DFT results

ordered MnS0.5Se0.5 (C2/m) was studied in mBJ, where its hole effective mass (harmonic mean over directions) equals 0.321 m0 and its largest local magnetic moment (spin contribution) equals 4.235 Bohr magnetons. Within PBE+D3(BJ), Al3B3N4As2 (Amm2) is found to have a hole effective mass (harmonic mean over directions) of 0.446 m0. Within DFT (r2SCAN), Ta2NbVO10 (Pm) (-2.4% biaxial strain in the (001) plane, other dimensions held) is found to have a hole effective mass (harmonic mean over directions) of 2.342 m0, an energy relative to the unstrained structure of 21.68 meV per atom and a mean biaxial stress (tension positive) of -11.25 GPa. In4Te5S (Cm) was studied in mBJ (remark: doubtful), where its hole effective mass (harmonic mean over directions) equals 0.988 m0. Ca2LaRuO6 (R-3) was studied in DFT-PBEsol (remark: not the ground state; doubtful), where its hole effective mass (harmonic mean over directions) equals 2.620 m0. Within WC, calcite CaCO3 (R-3c) is found to have a hole effective mass (harmonic mean over directions) of 2.381 m0. ordered MoS1.5Te0.5 (P3m1) ((0001) biaxial strain, ε = -4.5%) was studied in r2SCAN+D3(BJ), where its hole effective mass (harmonic mean over directions) equals 0.842 m0, its energy relative to the unstrained structure equals 68.82 meV per atom and its mean biaxial stress (tension positive) equals -13.47 GPa. TaNb2VO10 (Pm) (external pressure of 4.5 GPa) was studied in DFT-PBE, where its hole effective mass (harmonic mean over directions) equals 2.335 m0. Within DFT (r2SCAN), In2AlGaSb3As (Amm2) (remark: doubtful: the gap is so narrow that the bands may be inverted) is found to have a hole effective mass (harmonic mean over directions) of 0.068 m0. GaB3N2P2 (Pmm2) (external pressure of 8 GPa) was studied in optB86b-vdW (remark: doubtful), where its hole effective mass (harmonic mean over directions) equals 0.575 m0. ordered GeS0.25Se0.75 (Pm) (external pressure of 4 GPa) was studied in rev-vdW-DF2 (remark: doubtful), where its hole effective mass (harmonic mean over directions) equals 0.330 m0. Within SCAN, Sc2InAlO6 (P-6m2) (on the lattice of Sc2YAlO6) is found to have a hole effective mass (harmonic mean over directions) of 1.317 m0. Within r2SCAN+rVV10, W3MoSe8 (Imm2) (-1% biaxial strain in the (001) plane) is found to have a hole effective mass (harmonic mean over directions) of 0.781 m0. NaH4GaO4 (P2/m) was studied in PBE+D3(BJ) (remark: doubtful), where its hole effective mass (harmonic mean over directions) equals 1.484 m0. cubic perovskite BaTiO3 (external pressure of 4 GPa) was studied in DFT-PBE (remark: doubtful: the differences between the cells may be largely numerical noise or rounding), where its hole effective mass (harmonic mean over directions) equals 1.129 m0. Sc3GaAl2N6 (Amm2) ((100) biaxial strain, ε = +1.2%) was studied in DFT-PBEsol, where its hole effective mass (harmonic mean over directions) equals 0.413 m0, its energy relative to the unstrained structure equals 3.433 meV per atom and its mean biaxial stress (tension positive) equals 4.015 GPa. Within DFT-PBE, Al4P2AsSb (Pm) is found to have a hole effective mass (harmonic mean over directions) of 0.249 m0, a shear modulus (VRH average) of 39.30 GPa, an E_VRH of 98.73 GPa, a ν_VRH of 0.256 and a Vickers hardness predicted by an empirical model of 5.934 GPa. ScGe2SbSe5 (P3m1) was studied in r2SCAN+rVV10, where its hole effective mass (harmonic mean over directions) equals 0.468 m0. ordered Ga0.5Al0.5N (P3m1) ((0001) biaxial strain, ε = +0.8%) was studied in revPBE+D3(BJ), where its hole effective mass (harmonic mean over directions) equals 0.712 m0. Within DFT (LDA), MgGeO2 (P4/nmm) is found to have a hole effective mass (harmonic mean over directions) of 1.153 m0. Within DFT-PBE, Cs2O (R-3m) is found to have a hole effective mass (harmonic mean over directions) of 3.761 m0. Within PBE+D3(BJ), SnO2 (P63mc) is found to have a hole effective mass (harmonic mean over directions) of 1.570 m0. Ge3Si11 (R3m) was studied in revTPSS (remark: doubtful: the gap is so narrow that the bands may be inverted), where its hole effective mass (harmonic mean over directions) equals 0.202 m0. Within DFT-PBEsol, ScInN2 (P-3m1) is found to have a hole effective mass (harmonic mean over directions) of 0.400 m0, a shear modulus (VRH average) of 124.3 GPa, an E_VRH of 307.9 GPa, a highest zone-center phonon frequency of the computed cell of 621.9 cm⁻¹ and a total-energy difference E − E(ordered P3m1) of -9.391 meV per atom. Within DFT-PBEsol, Sn2GeSiO8 (Cmmm) (+1.5% uniaxial strain along [010]) (remark: doubtful: the differences between the cells may be largely numerical noise or rounding) is found to have a hole effective mass (harmonic mean over directions) of 1.399 m0. Within DFT (r2SCAN), AlTaO4 (P-4m2) (external pressure of 8 GPa) (remark: doubtful) is found to have a hole effective mass (harmonic mean over directions) of 1.054 m0. Within DFT (LDA), an atomically thin sheet of Ge4SSeTe2 (in-plane ε_xx = ε_yy = +3%) is found to have a hole effective mass (harmonic mean over directions) of 0.180 m0, an energy relative to the unstrained structure of 15.56 meV per atom and an average in-plane stress (tensile positive) of 3.816 N/m. Within PBEsol+D3, ordered InSe0.25S0.75 (P1) ((001) biaxial strain, ε = +0.75%) is found to have a hole effective mass (harmonic mean over directions) of 0.354 m0. Sr2ZrHfO6 (P4/mmm) (external pressure of 4 GPa) was studied in revPBE (remark: doubtful), where its hole effective mass (harmonic mean over directions) equals 1.244 m0. Within DFT-PBE, an atomically thin sheet of BiSb3Te6 is found to have a hole effective mass (harmonic mean over directions) of 0.495 m0. M'-LuTaO4 (P2/c) (uniaxial [010] strain of +1.5%, laterally clamped) was studied in LAK, where its hole effective mass (harmonic mean over directions) equals 1.873 m0. Within DFT-PBE, GaAl2SbAs2 (I-4m2) is found to have a hole effective mass (harmonic mean over directions) of 0.134 m0, a shear modulus (VRH average) of 35.08 GPa, an E_VRH of 87.55 GPa, an elastic stiffness constant C11 of 111.0 GPa and an elastic stiffness constant C12 of 20.84 GPa.